With r2SCAN, we obtain for W4Co2InSn (space group Cmcm, No. 63) a largest site-resolved magnetic moment of 1.41 Bohr magnetons, a net magnetization of 0.00 T, an unsigned degree of spin polarisation at EF of 0.00 % and a magnetic energy difference ΔE = E_other − EFM (lowest-energy other order) of -16 meV per magnetic atom.